Task: estimate the harmonic transition-state theory on RPBE//rev-vdW-DF2 result for the elementary step CH3O* + * → CH3* + O* on Ru(0001).
Answer: 200 °C forward rate constant, log10(k/s⁻¹) -0.3, 300 °C forward rate constant, log10(k/s⁻¹) 2.1, 400 °C forward rate constant, log10(k/s⁻¹) 3.7 and log10(k_rev/s⁻¹) at 300 °C, per site at unit coverages -5.3

Task: estimate the r2SCAN+rVV10 result for the reaction P-O + H2 → P-H + H-O of one molecule with one P-O bond in PSG with a 1:8 P:Si atomic ratio (modeled as Si32P4O74) (local environment of one typical 1.55 Å bond: 4 O around the attacked P, 1 P and 1 Si around the departing O, with a 145° bond angle at the latter) (remark: barely checked against measurements; the glass is a bond-switching model; probably about 0.2 eV too low, to judge by coupled cluster on molecules; the highest of 2 saddles; the H passes by way of another atom; a higher saddle may lie on the way).
Answer: energy of the activated complex relative to the free gas and the bare glass 2.22 eV and ETS − E(lowest state of the molecule beside the bond) 2.05 eV

Q: What does r2SCAN-D4/SMD//B3LYP-D4 give for Si-Ge hydrolysis aided by H2NCH2CH2NH2 (aqueous, SiGe modeled as the cluster Si(GeH3)(OH)2-GeH3) (with 3 extra explicit water molecules and 1 M etchant, via an associative route) (remark: this method missed its lab check; the change with temperature is unreliable; ωB97M-V's barriers for Ge and SiGe are far above those from measured etch rates)?
A: The base-10 logarithm of the per-bond Eyring rate in s⁻¹ at 80 °C and an etchant concentration of 1 mol L⁻¹ is 6.9.

Task: estimate the r2SCAN on HSE06 geometries result for the C_Al-O_i associate in corundum (Al2O3) (charge +2, spin 1/2, about C1 symmetry, nucleus: Al with 6 O at 1.82 to 2.00 Å, 1.92 Å from the atom with the most spin).
Answer: spin-up minus spin-down electron count in the atom's Voronoi cell -0.006 electrons

Task: estimate the ωB97M-V//PBE0-D3(BJ) result for the gas-phase reaction ZnH(iPr) → ZnH2 + propene (remark: not checked against measurements).
Answer: reaction enthalpy ΔHr at T = 298 K 80.0 kJ/mol, reaction Gibbs free energy at 298 K and 1 bar 39 kJ/mol, reaction Gibbs free energy at 500 K and 1 bar 11 kJ/mol and reaction Gibbs free energy at 700 K and 1 bar -17 kJ/mol

Q: What does PBEsol ΔSCF on r2SCAN+rVV10 geometries give for a surface Mo atom (bonded to 2 O and 10 Mo, and to O of the adsorbate; 1.1 Å below the adsorbate-free surface's top heavy atom) beside intact adsorbed AlMe2(OiPr) on Mo(110) surface with a 1/2 ML (2×1) oxygen overlayer in threefold sites (surface concentration Γ = 0.89 nm⁻²) (remark: its lab check passed, but had no case like this; at best metastable, as a reacted form is lower)?
A: The EB(Mo 3d5/2) (EF = 0, calibrated to one experimental line) is 228.34 eV and the Mo 3d5/2 CLS relative to the substrate component is 0.44 eV.

Q: What does ωB97M-V//r2SCAN+rVV10 give for the reaction Hf(py)* + 4 F* → Hf vacancy + HfF4(py)(g) (py = pyridine) at a top Hf atom (originally bonded to 6 F) on non-crystalline HfF4 (1.39 nm^2 surface supercell) (remark: not checked against measurements; one site of one small amorphous model)?
A: The etch product desorption energy is 3.71 eV.

Task: estimate the rev-vdW-DF2 result for the band of the rock of CH3 bonded to Si (mixed with the wag of SiH2 bonded to C and Ge; the lower in wavenumber of 2 such; one mode per cell) at the reacting site after the step SiH3CH3(g) → SiH2CH3* + H* (at neighbouring atoms of two dimers in one row (bare Si and bare Ge)) on clean, 2×1-reconstructed (001) face of silicon (supercell cross-section 2.4 nm²) (remark: not checked against measurements; the product may have lower forms).
Answer: IR intensity per cell with the field normal to the surface 88 km/mol

Task: estimate the PBEsol result for a rutile-type TiO2–ZrO2 superlattice with (001) interfaces (3/3 periodicity in cation planes, stress-free lattice of Amm2 symmetry, a ≤ b taken along the ideal rutile axes) (remark: the same calculation in r2SCAN+rVV10 missed its lab check; the cell is polar, so this may be a frozen ferroelectric's response; undoped rutile TiO2 comes out much too soft).
Answer: frequency of the a-polarised soft phonon 31 cm^-1, frequency of the soft mode polarized along b 31 cm^-1, soft-mode frequency along the c axis 104 cm^-1, ratio of the soft-mode dielectric strength to the ionic permittivity along a 0.90, soft-mode fraction of the ionic dielectric constant along b 0.90 and Δε_soft/ε_ion along c 0.27

Q: What does a collision-limit estimate on CCSD(T)//PBE0-D3(BJ) give for the gas-phase reaction BH2(OtBu) → BH2 + OtBu (remark: not checked against measurements)?
A: The maximum possible log10 k∞ at 200 °C, k∞ in s⁻¹ is -46.0, the maximum possible log10 k∞ at 300 °C, k∞ in s⁻¹ is -34.7 and the maximum possible log10 k∞ at 400 °C, k∞ in s⁻¹ is -26.7.

Q: What does r2SCAN+rVV10+SOC give for Mo-substitutional Au in freestanding ML 2H-MoS2 (remark: such values missed their lab check)?
A: The transition level ε(0/−1) measured from the VBM is 1.27 eV, the transition level ε(0/−1) measured down from the CBM is 0.46 eV, the (0/-1) transition level referenced to vacuum is -4.86 eV, the transition level ε(−1/−2) measured from the VBM is 2.24 eV, the transition level ε(−1/−2) measured down from the CBM is -0.51 eV and the (-1/-2) transition level referenced to vacuum is -3.88 eV.

Task: estimate the CCSD(T)//PBE0-D3(BJ) result for the gas-phase reaction SnMe3(NHiPr) → SnMe3 + NHiPr (remark: not checked against measurements).
Answer: bond strength as the dissociation enthalpy at T = 298 K 304.2 kJ/mol

Task: estimate the r2SCAN result for the point defect As_N in BN [F-43m, #216] (charge state +2) (remark: rough, as its electronic state depends on the k-points; the force constants are rough).
Answer: force constant k of the As–B stretch (3 nearest B atoms) 21.8 eV/Å² and As–B stretching force constant for the 4th nearest B atom 6.6 eV/Å²

Q: What does HSE06 on r2SCAN+rVV10 geometries give for wurtzite AlN containing 8.33 at.% chromium relative to total cations (σ = 0, Al44Cr4N48 SQS (one configuration), lowest path found for P reversal of 48 f.u., no constraint on the path)?
A: The theoretical band gap (at the transition state) is 2.0 eV.

Q: What does ωB97M-V/SMD//B3LYP-D4 with 12 explicit outer waters plus a DLPNO-CCSD(T) correction found without them give for the aqueous-phase deprotonation step [NbOF3(H2O)2] → [NbOF3(OH)(H2O)]⁻ + H⁺ (remark: the same calculation in ωB97M-V/SMD missed its lab check; the method's mean absolute error on like measurements is 1.9 log units)?
A: The acid dissociation exponent at 25 °C is 3.9.

Task: estimate the r2SCAN on HSE06 geometries result for the As_Si-H_i associate in quartz (SiO2) [P3221, #154] (charge +1, spin 1/2, about C1 symmetry, nucleus: O with 2 Si at 1.60 to 1.61 Å, 4.13 Å from the atom with the most spin) (remark: this charge is never the stable one).
Answer: CQ(¹⁷O) -4.89 MHz and spin-up minus spin-down electron count in the atom's Voronoi cell 0.016 electrons

Task: estimate the ωB97X-D3(BJ) result for gaseous LuI2⁺ (singlet, cation of: lutetium diiodide).
Answer: harmonic frequency ω_1 (of 3 modes, lowest first) 42 cm^-1, harmonic frequency ω_2 (of 3 modes, lowest first) 217 cm^-1 and harmonic frequency ω_3 (of 3 modes, lowest first) 248 cm^-1

Q: What does RPBE//r2SCAN+rVV10 give for the reaction N(surface) + 3/2 F2(g) → 3 F(surface) + 1/2 N2(g) on rearranged form of amorphous Si3N4 with F and NH, after replacing 1.7 N per nm² by 3 F each (1.16 nm^2 surface supercell) (remark: not checked against measurements; a rebuilt layer, which a real surface needn't reach; its edge-sharing tetrahedra may be unusually reactive; one patch of a glass that a learned potential made)?
A: The avg. reaction energy, zero to current coverage is -11.02 eV.

Task: estimate the B3LYP-D4/C-PCM result for the second intermediate in the aqueous cleavage of the Si-O bond of Si(CH3)(OH)2-OH (a cluster model of a low-k organosilicate) by HF (3 further explicit waters, etchant at 1 mol/L, associative path; at this point: adduct).
Answer: d(Si–O) for the bond to the leaving group 1.679 angstrom, new-bond length d(Si–F) 1.709 angstrom and entering group–reaction centre–leaving group bond angle 93 degrees

Q: What does transition-state theory on r2SCAN+rVV10 give for HfCl4 adsorbed on a full inhibitor layer of acetic acid (bound by AcOH + OH* → C2H3O2* + H2O; 6.7 per nm²) on a-HfO2 (6.7 OH/nm²) (simulation cell cross-section 1.19 nm²) (remark: not checked against measurements; one patch of a glass that a learned potential made; with estimated vibrations)?
A: The Arrhenius Ea for molecular desorption at 250 °C is 1.46 eV, the log10 of the pre-exponential for desorption of the adsorbed molecule without reaction, in s⁻¹, at 250 °C is 18.6, the log10 of the rate coefficient for molecular desorption in s⁻¹ at 150 °C is 1.2, the log10 of the rate coefficient for molecular desorption in s⁻¹ at 250 °C is 4.5 and the log10 of the rate coefficient for molecular desorption in s⁻¹ at 350 °C is 6.8.

Task: estimate the HSE06 + Boltzmann transport with a constant relaxation time result for hexagonal ReB2 [P63/mmc, #194] (r2SCAN-relaxed structure) (remark: the same calculation in r2SCAN missed its lab check on Hall coefficients for a constant mean free path; the mean Hall coefficient's sign depends on the scattering that is assumed; so anisotropic that a polycrystal's value can lie far from the mean).
Answer: ordinary RH at 295 K (H ∥ a, low-field limit, negative if electron-like) 0.899 ×10⁻¹⁰ m³/C, low-field ordinary Hall coefficient RH at 295 K for B ∥ c -2.92 ×10⁻¹⁰ m³/C and ordinary ⟨RH⟩ (295 K, B → 0, orientation average) -0.373 ×10⁻¹⁰ m³/C

Q: What does transition-state theory on r2SCAN+rVV10 give for the reaction SiMe3Cl → C3H8ClSi* + H* (by C-H scission, with the H going to the surface's N; SiMe3Cl = chlorotrimethylsilane) on bare TiN(100) (1.16 nm² cell, gas at 10 Pa) (remark: this method missed its lab check on sticking probabilities; its electronic state is in doubt; with estimated vibrations)?
A: The base-10 logarithm of the Arrhenius A factor for reaction from the adsorbed precursor state in s⁻¹ at 250 °C is 12.4 and the common logarithm of the forward reaction rate coefficient (per second, from the adsorbed state) at 250 °C is 2.8.

Task: estimate the r2SCAN result for an O atom (bonded to 3 Ga; 2.50 Å from the defect) at an O vacancy holding two H (charge 0; as two H on metals; the missing O was bonded to 4 Ga; nearest metals Ga at 1.6 Å, Ga at 2.1 Å, Ga at 2.3 Å, Ga at 2.3 Å and Ga at 3.2 Å) in amorphous indium gallium oxide with an atomic In:Ga ratio of 1:2 (remark: such values missed their lab check; a learned potential made the glass).
Answer: oxygen-17 quadrupolar coupling C_Q 6.01 MHz and quadrupolar asymmetry 0.06

Task: estimate the HSE06 result for N_O in a-InGaZnO4 (cooling rate 3 K/ps) (O site originally coordinated by Ga (1.87 Å), Zn (2.06 Å) and In (2.12 Å)) (remark: a learned potential made the glass; not checked against measurements, and a related check on crystals missed; a single hole may be bound too weakly; one site in one model).
Answer: correlation energy U including structural relaxation -0.28 eV